First-principles data

Compound & System & Theory & Remark & Quadrupole coupling C_Q of ⁶⁷Zn [MHz] & Field-gradient asymmetry η \\
\hline
glassy InGaZnO$_4$ & Zn atom (bonded to 4 O; 3.62 Å from the defect) at an O vacancy (charge 0; the missing O was bonded to 2 Ga and 2 Zn; nearest metals Ga at 1.4 Å, Zn at 1.6 Å, Zn at 2.3 Å, Ga at 2.4 Å and Zn at 3.5 Å) & DFT (r2SCAN) & such values missed their lab check; a learned potential made the glass & 16.8 & 0.38 \\